Simulation summary

Q: What does DFT-r2SCAN give for NiRuAl2 (No. 225)?
A: The shear modulus μ is 101 GPa and the E is 259 GPa.